{"compound": "clean InP(110)", "system": "F atom (in F3S, which has no bond to the surface; bonded to S; F-S 1.53 Å) of reacted SF6 (split into F3S (with no bond to the surface), 2 × F (on In) and F (on P)), coverage 0.68 per nm²", "method": "PBEsol ΔSCF on r2SCAN+rVV10 geometries", "remark": "not checked against measurements; other products may be lower; less sure, as electrons probably drifted into a level that the hole pulls down; a charge-transfer final state, so the main line may lie higher", "F 1s core-electron binding energy shift (ΔCEBE) relative to F bound to S in an isolated SF6 molecule [eV]": -1.76}
{"compound": "amorphous InGaZnO4 loaded with 12.0 nm⁻² HCl, starting from the bare surface", "system": "recoil ejection of Ga(OH2) from the surface, kick along the outward normal to the group Ga(OH2) as a whole, which has 4 Ga-O bonds to the surface and whose Ga lies 6.90 Å below the highest atom, 1.16 nm² cell at 0 K", "method": "PBEsol on r2SCAN geometries", "remark": "not checked against measurements; a learned potential made the glass", "unrelaxed binding energy of Ga(OH2) (cost of removal as a neutral unit, all atoms fixed) [eV]": 14.04}
{"compound": "monoclinic HfO2(001) bearing 7.6 bridging OH per nm² (hydroxylated)", "system": "reaction O-H* + O-SiH3* → (O)2SiH2* + H2 (later ligand exchange; following O-H* + SiH3(NiPr2) → O-SiH3* + HNiPr2; the grafted Si is bonded to one O of the surface), 1.06 nm² cell", "method": "HSE06-D3(BJ)//r2SCAN+rVV10", "calculated gap between the highest occupied and lowest unoccupied levels of the unreacted thin slab (surface states included) [eV]": 5.93, "energy of the slab's highest occupied state with respect to vacuum prior to reaction [eV]": -7.95, "vacuum-aligned lowest empty level of the slab before the surface reaction [eV]": -2.02}
{"compound": "a-InGaO (In:Ga = 2:1)", "system": "O atom (neighbours In at 2.03 Å (which has 4 O), In at 2.04 Å (4 O), In at 2.12 Å (6 O); 1.82 Å from the defect) at an O vacancy (charge +2; the missing O was bonded to 3 In and 1 Ga; nearest metals In at 2.3 Å, Ga at 2.4 Å, In at 2.5 Å, In at 3.2 Å and Ga at 3.5 Å)", "method": "LAK ΔSCF on r2SCAN geometries", "remark": "not checked against measurements; a learned potential made the glass; without the cell's charged background, about 0.2 eV higher per unit of positive charge", "O 1s core-level binding energy shift relative to the O average in the defect-free film [eV]": 0.66}
{"compound": "amorphous In-Ga-Zn oxide (In:Ga:Zn = 3:2:1)", "system": "O atom (bonded to 2 In and 2 Ga; to 2 In and 1 Ga without the defect; 3.25 Å from the defect) at an O vacancy holding one H (charge -1; as H on metal; the missing O was bonded to 2 In and 1 Ga; nearest metals Ga at 1.7 Å, In at 1.8 Å, In at 2.2 Å, Ga at 3.1 Å and Ga at 3.4 Å)", "method": "r²SCAN", "remark": "such values missed their lab check; a learned potential made the glass; it may ionize in a larger cell; metals trap two of the electrons, and in HSE06 such forms are almost never as stable as charge +1", "electric quadrupole coupling constant C_Q of the O-17 nucleus [MHz]": -2.39, "electric-field-gradient (EFG) asymmetry η": 0.41}
{"compound": "the gas-phase protolysis Al(C2H5)3 + CH3SH → Al(C2H5)2(CH3S) + C2H6", "method": "PW6B95-D3(BJ)//ωB97X-D3(BJ)", "remark": "the same calculation in ωB97M-V missed its lab check on activation energies", "H(TS) − H(separated reactants) at 298 K on the singlet (S = 0) surface [kJ mol⁻¹]": -0.4}
{"compound": "H-terminated Si(100)-(2×1) (one H per dimer atom)", "system": "surface Si atom (bonded to 3 Si, and to Sb of the adsorbate; level with the adsorbate-free surface's top heavy atom) beside the adsorbed product of the step Si-H* + SbCl3 → Si-SbCl2* + HCl, coverage 0.85 per nm²", "method": "r2SCAN+rVV10", "remark": "the product may have lower forms", "minimum Si–Si bond length [Å]": 2.35, "longest Si-Si bond distance [Å]": 2.41, "surface–adsorbate Si–Sb bond length [Å]": 2.63}
{"compound": "RuAl", "space_group": "Pm-3m", "system": "Ge on Ru's site at the top of the slip by [001] on (110)", "method": "PBEsol on r2SCAN geometries", "remark": "not checked against measurements; the straight path's top, though a path that relaxes sideways is lower", "segregation energy to the near-fault site favored by r2SCAN, though not by this method, with negative values indicating binding [eV]": 0.008}